orthorhombic Y3Ni3Cu (021) surface (Cmcm, No. 63) by the study of adsorption in HSE06+D4 (starting from r2SCAN's structures) → O* adsorption energy ΔE_ads (hybrid DFT, HSE06+D4) -2.45 eV, N* adsorption energy ΔE_ads (hybrid DFT, HSE06+D4) -2.06 eV, HSE06+D4 adsorption energy difference (N minus O) 0.39 eV
Cu2CdSnSe2S2 (C2), (100) surface by the study of adsorption in HSE06+D4 (starting from r2SCAN+rVV10's structures) → O* adsorption energy ΔE_ads (hybrid DFT, HSE06+D4) 2.53 eV, S* adsorption energy ΔE_ads (hybrid DFT, HSE06+D4) 1.11 eV, HSE06+D4 adsorption energy difference (O minus S) 1.426 eV
orthorhombic Dy4NiRh3 (001) surface (Pmmm, No. 47) by the study of adsorption in HSE06+D4 (starting from r2SCAN's structures) → O* adsorption energy ΔE_ads (hybrid DFT, HSE06+D4) -2.28 eV, N* adsorption energy ΔE_ads (hybrid DFT, HSE06+D4) -1.91 eV, HSE06+D4 adsorption energy difference (N minus O) 0.37 eV